- trigonal CdZnS2 (space group P3m1), -4.5% (0001) biaxial strain: Stillinger-Weber (force field) elastic strain energy 40.41 meV atom⁻¹, average in-plane stress (tensile positive) -6.325 GPa
- tetragonal WO3 (space group P4/nmm), -1% (001) biaxial strain: LDA elastic strain energy 4.664 meV atom⁻¹, average in-plane stress (tensile positive) -4.833 GPa
- MgZnS2 (space group Cm), +1.2% biaxial strain in the (001) plane: r²SCAN elastic strain energy 2.235 meV atom⁻¹, average in-plane stress (tensile positive) 1.458 GPa
- S (space group Pm-3m), +0.5% uniaxial strain along [111]: TPSS (remark: doubtful: the k-mesh, or the interpolation on it, may be too coarse) elastic strain energy -0.117 meV atom⁻¹, stress along the uniaxial loading direction (positive for tension) -0.183 GPa
- MoTe2, two-dimensional crystal, in-plane εxx = εyy = +1%: GGA-PBE elastic strain energy 2.417 meV atom⁻¹, avg. in-plane σ2D (tension > 0) 1.004 N/m
- orthorhombic BaSrHf2O6 (space group Cmmm), +1.5% strain along [100], no Poisson relaxation: GGA-PBEsol elastic strain energy 2.722 meV atom⁻¹, stress along the uniaxial loading direction (positive for tension) 4.359 GPa
- rhombohedral Y2Sc3N5 (space group R-3m), -3% strain along [0001], no Poisson relaxation: PET-OMAD-S (machine-learned potential) elastic strain energy 13.59 meV atom⁻¹, stress along the uniaxial loading direction (positive for tension) -11.73 GPa
- Ga3AlN4 (space group Pm), +2.4% uniaxial strain along [010]: PET-OMAD-S+D3(BJ) (machine-learned potential) elastic strain energy 5.397 meV atom⁻¹, stress along the uniaxial loading direction (positive for tension) 6.505 GPa
- Ru2Ir2Cu3Al7 (space group P4mm), +1.2% biaxial strain in the (100) plane: GGA-PBE (remark: doubtful) elastic strain energy 3.100 meV atom⁻¹
- rock-salt ZnO (space group Fm-3m), +3% [110]/[001] shear strain: GGA-PBE elastic strain energy 2.341 meV atom⁻¹, shear stress 2.450 GPa
- PtS2, two-dimensional crystal, in-plane εxx = εyy = +4.8%: LDA elastic strain energy 56.37 meV atom⁻¹, avg. in-plane σ2D (tension > 0) 4.876 N/m
- trigonal Sn7Si5 (space group P3m1), +2.4% [11-20] uniaxial strain: SevenNet-l3i5 (machine-learned potential) elastic strain energy 2.273 meV atom⁻¹, stress along the uniaxial loading direction (positive for tension) 1.061 GPa
- zinc-blende ZnS (space group F-43m), -1% biaxial strain in the (111) plane: MS2 elastic strain energy 2.335 meV atom⁻¹, average in-plane stress (tensile positive) -1.619 GPa
- tetragonal HfZrGe2O8 (space group I-4), +2% (100) biaxial strain, out-of-plane dimension fixed: GGA-PBE elastic strain energy 11.85 meV atom⁻¹, average in-plane stress (tensile positive) 8.566 GPa
- Ba2TiSnO6 (space group P4/mmm), +1.5% biaxial strain in the (110) plane: rigid-ion Morse (force field) elastic strain energy 4.429 meV atom⁻¹, average in-plane stress (tensile positive) 3.441 GPa
- trigonal CoPdNi (space group P3m1), +3% (11-20) biaxial strain: MACE-MPA-0 (machine-learned potential) elastic strain energy 23.09 meV atom⁻¹, average in-plane stress (tensile positive) 9.301 GPa
- orthorhombic WTiV2Si4 (space group Pmm2), -2.25% (100) biaxial strain, out-of-plane dimension fixed: GGA-PBEsol (remark: doubtful) elastic strain energy 18.95 meV atom⁻¹
- orthorhombic Si7Ge3Sn4 (space group Imm2), +1.5% strain along [010], no Poisson relaxation: PET-OMat-S (machine-learned potential) elastic strain energy 1.998 meV atom⁻¹, stress along the uniaxial loading direction (positive for tension) 1.668 GPa
- SnGeO2 (space group P4/nmm), +1.5% biaxial strain in the (001) plane, other dimensions held: rVV10 elastic strain energy 4.127 meV atom⁻¹, average in-plane stress (tensile positive) 2.565 GPa
- γ-H2CdO2, -1% [100] uniaxial strain: GGA-PBEsol elastic strain energy 0.137 meV atom⁻¹, stress along the uniaxial loading direction (positive for tension) -0.395 GPa
- monoclinic SrNb2C2 (space group P2/m), -1% (010) biaxial strain: SevenNet-l3i5 (machine-learned potential) elastic strain energy 2.744 meV atom⁻¹, average in-plane stress (tensile positive) -2.483 GPa
- Li3Hg (space group Fm-3m), +1.6% biaxial strain in the (110) plane, other dimensions held: MACE-MPA-0 (machine-learned potential) elastic strain energy 1.529 meV atom⁻¹, average in-plane stress (tensile positive) 0.840 GPa
- TiO2-II (space group Pbcn), +1% (010) biaxial strain: PET-MAD-S 1.6+D3(BJ) (machine-learned potential) elastic strain energy 2.357 meV atom⁻¹, average in-plane stress (tensile positive) 3.730 GPa
- orthorhombic Tl5RbCl5Br (space group Pmmm), -1.6% (001) biaxial strain: PET-OMat-S (machine-learned potential) elastic strain energy 1.555 meV atom⁻¹, average in-plane stress (tensile positive) -0.445 GPa